r²SCAN+rVV10 gives the band of the Si-H stretch of SiH bonded to Ge and two Si (one mode per cell) at the reacting site after the step SiH2* → SiH* + H* (bridging neighbouring atoms of two dimers in one row (Si and Ge)) on otherwise clean Si(001)-2×1 (2.4 nm² cell) (remark: the product may have lower forms) a vibrational frequency in the harmonic approximation of 2086 cm⁻¹, a Morse-corrected vibrational frequency of 2001 cm⁻¹ and a vibrational wavenumber in the harmonic approximation with hydrogen exchanged for deuterium of 1501 cm⁻¹.
r²SCAN+rVV10 predicts that the band of the antisymmetric C-H stretch of CH3 bonded to N (the 4th highest in wavenumber of 4 such; 4 modes per cell) at the reacting site after the step Hf(NEtMe)4 → Hf(NEtMe)3* + NEtMe* on bare α-quartz SiO2(0001), closed by siloxane bridges (1.4 nm² cell) (remark: such values missed their lab check in r2SCAN+rVV10; the product may have lower forms) has an intensity-weighted harmonic frequency ΣI_iω_i/ΣI_i of 2976 cm⁻¹, a Morse-corrected vibrational frequency of 2845 cm⁻¹ and a vibrational wavenumber in the harmonic approximation with hydrogen exchanged for deuterium of 2203 cm⁻¹.
DFT (r2SCAN) predicts that a Hf_Si-C_Si pair in beta-silicon nitride in P6_3/m, #176 (charge -3, C1 symmetry, local vibrational mode: the highest of 2 found about its light atoms, mainly a stretch of N-C) (remark: the defect has a further local mode, which wasn't calculated) has a vibrational frequency in the harmonic approximation of 1238 cm⁻¹, a harmonic vibrational wavenumber after ¹²C → ¹³C isotopic substitution of the defect's C of 1209 cm⁻¹ and a mode wavenumber in the harmonic approximation (one N 1.38 Å from the defect's C labelled as ¹⁵N rather than ¹⁴N) of 1225 cm⁻¹.